[PBEsol + Boltzmann transport with a constant mean free path] YMgAl (P6̄2m), r2SCAN-optimized geometry (remark: not checked against measurements): orbital magnetoresistance with the field perpendicular to the current (three-axis average, field × mean free path = 100 T nm) = 2.4 %, orbital magnetoresistance with the field perpendicular to the current (three-axis average, field × mean free path = 1000 T nm) = 110 %, three-axis-averaged longitudinal orbital magnetoresistance at Bλ = 100 T·nm = 0.61 %, three-axis-averaged longitudinal orbital magnetoresistance at Bλ = 1000 T·nm = 10 %
[ωB97M-V//ωB97X-D3(BJ)] gas-phase dissociation SiH(NHMe)⁺ → Si(NHMe) + H⁺ (remark: not checked against measurements): D(0 K) = 8.44 eV
[PBEsol ΔSCF on r²SCAN+rVV10 geometries] pristine NiAl (110) facet, O atom (bonded to C, and to Al of the surface) of intact adsorbed acetic acid, adsorbed at a surface density of 1.08 × 10¹⁴ per cm² (remark: not checked against measurements; at best metastable, as a reacted form is lower): ΔBE(O 1s) vs. O bonded to C in AcOH(g) (adsorbate-free surface work function Φ added) = -0.71 eV
[dielectric-dependent range-separated hybrid r²SCAN] an adatom of C on free-standing monolayer 1T-SnS2 (remark: a further charge may be stable): stable charge state at midgap Fermi level = 1 e, highest accessible stable charge state q = 2 e, lower limit of the stable charge-state range = -1 e
[optB88-vdW//rev-vdW-DF2] Al(C₂H₅)₃Cl* + TiCl₃* -> Al(C₂H₅)₂Cl* + Ti(C₂H₅)Cl₃* on γ-TiAl(110) with Al termination (remark: this method puts whole depositions too far uphill): reaction energy relative to isolated adsorbed species, without coadsorbate interactions = -0.71 eV
[r2SCAN] low-density non-crystalline InGaZnO₄ (mass density 5.24 g/cm³), O atom (neighbours Ga at 1.96 Å (which has 5 O), In at 2.07 Å (5 O), In at 2.08 Å (4 O); 3.39 Å from the defect) at an O vacancy (charge +1; the missing O was bonded to 2 In and 1 Ga; nearest metals In at 1.9 Å, In at 2.0 Å, Ga at 2.1 Å, Ga at 2.9 Å and In at 3.5 Å) (remark: not checked against measurements; a learned potential made the glass; this form is never the stable one in HSE06): ¹⁷O a_iso = -63.4 MHz, ¹⁷O hyperfine coupling A_xx (smallest-magnitude principal value) = -52.3 MHz, intermediate-magnitude principal value of the ¹⁷O hyperfine tensor = -52.7 MHz, principal value of A(¹⁷O) with the largest magnitude = -85.3 MHz
[CCSD(T)//ωB97X-D3(BJ)] gas-phase dissociative electron attachment e⁻ + SiH3(CH2tBu) → SiH2(CH2tBu) + H⁻ (remark: not checked against measurements): E_th (thermochemical, 0 K) = 3.19 eV
[r²SCAN+rVV10] clean InN(11-20), reaction Sc (adatom) + In (top layer) → Sc (top layer) + In (adatom) (incorporation of an adatom), 1.40 nm² cell: mean bond length ⟨d(Sc–host)⟩ in the adatom configuration = 2.53 Å, average Sc–host bond length for Sc in the top layer = 2.02 Å